formula, space group, case, functional, theoretical band gap [eV], experiment
magnesium tantalum niobium oxide (MgTaNbO₆), P-42₁m, "-3.6% biaxial strain in the (001) plane, other dimensions held", DFT-PBEsol, 2.65, -
Ge2SiN4, Cc, at 8 GPa, HSE06@PBE, 4.52, -
2H-SiC, -, "+1.6% biaxial strain in the (10-10) plane, other dimensions held", PBE+D3, 2.23, "unstrained SiC (2H, P63mc): band gap = 3.3 eV (indirect)"
AlGaAsP, Pm, -3% uniaxial strain along [010], DFT-PBEsol, 0.82, -